| compound | space group | functional | unscreened free-electron (Drude) plasma energy [eV] | lowest unscreened intraband plasma energy over electric-field directions [eV] | lowest plasmon energy [eV] | −Re(ε)/Im(ε) at a wavelength of 633 nm | opaque-surface solar absorptance α_sol [%] | daylight transmittance of a 10 nm film [%] |
|---|---|---|---|---|---|---|---|---|
| SrMg3Pd2 | P6/mmm | r2SCAN | 5.54 | 4.65 | 7.73 | 1.9 | 27 | 53 |